Calculated properties

orthorhombic MoFe3Pt4 (Pmma, #51)
functional: DFT-r2SCAN
resistivity–mean free path product along the worst axis: 23.1 ×10⁻¹⁶ Ω m²
current spin polarisation P: 19 %

rhombohedral Pt2AsTe (R3m, #160)
functional: r2SCAN+rVV10
resistivity–mean free path product along the worst axis: 21.5 ×10⁻¹⁶ Ω m²

Ni2Ga (P-3m1)
functional: DFT-r2SCAN
resistivity–mean free path product along the worst axis: 18.6 ×10⁻¹⁶ Ω m²

orthorhombic Sr2CaPd (Pnma, #62)
functional: DFT-r2SCAN
resistivity–mean free path product along the worst axis: 50.2 ×10⁻¹⁶ Ω m²

tetragonal Pd5AuSi (P4/mmm, #123)
functional: DFT-r2SCAN
resistivity–mean free path product along the worst axis: 17.0 ×10⁻¹⁶ Ω m²

Ti6SiN4 (Cmcm)
functional: DFT-r2SCAN
resistivity–mean free path product along the worst axis: 18.4 ×10⁻¹⁶ Ω m²

Cr3Fe3SiAs2 (P-62m)
functional: DFT-r2SCAN
resistivity–mean free path product along the worst axis: 32.7 ×10⁻¹⁶ Ω m²

tetragonal Y2Pt3GaGe4 (P-4m2, #115)
functional: DFT-r2SCAN
resistivity–mean free path product along the worst axis: 66.6 ×10⁻¹⁶ Ω m²